First-principles data

Crystal & System & Method & Remark & Harmonic wavenumber of the guest with the glass held still (highest mode) [cm-1] & Harmonic wavenumber of the guest with the glass held still (2nd highest mode) [cm-1] & Harmonic wavenumber of the guest with the glass held still (3rd highest mode) [cm-1] \\
\hline
Ga$_2$O$_3$ in non-crystalline form & one Kr atom, at one cell's lowest site, centred 2.22 Å from the nearest atom of the undisturbed glass, closest contact Kr to O 2.75 Å, at rest & r2SCAN+rVV10 & a learned potential made the glass & 170 & 140 & 100 \\